DFT results

When orthorhombic Al1 Ga1 S3 (space group No. 36) is calculated with HSE06+D3, the computed band gap E_g is 3.62 eV.

When the (010) surface of monoclinic Ca1 O6 Ta2 (space group No. 12) (3.8 Å film) is calculated with r²SCAN, the computed band gap E_g is 3.91 eV. In experiments on bulk Ca1 O6 Ta2 (phase not stated), the band gap is 4.0 eV.

We ran r²SCAN on orthorhombic Sc2 Zn1 (space group No. 62) and found that its computed band gap E_g is 0.00 eV.

When the (010) surface of Rb2CaSn2Se4 (space group C2/m) (8.3 Å film) is calculated with HSE12, the computed band gap E_g is 1.96 eV.

We ran HISS on tetragonal Rh1 Ti2 (space group No. 139) and found that its computed band gap E_g is 0.00 eV. Measurements on Rh1 Ti2 (phase not stated) find a band gap of 0 eV (a metal, no gap).

We ran HISS+SOC on the (11-20) surface of trigonal C3 Ta1 V1 W1 (space group No. 156) (6.1 Å film) and found that its computed band gap E_g is 0.00 eV.

We ran HSE06 on the (110) surface of monoclinic Co3 Ni2 Pt1 (space group No. 12) (9.7 Å film) and found that its computed band gap E_g is 0.00 eV.

When a (10-10) film of YRhZn (about 12 Å thick (on the ordered crystal's own axes), with Pd for the outermost Rh) is calculated with BEEF-vdW, the computed band gap E_g is 0.00 eV.